First-principles data

crystal	symmetry	method	average volume per atom [Å³/atom]
Ga2 Pd1 Y1	Cmcm	PBEsol	18